Computed values

At the ωB97X-D3(BJ) level, gaseous TiCl4(OH2)⁺ (doublet, cation of: aquatetrachlorotitanium) shows a largest Cl-Ti-O angle of 149 degrees.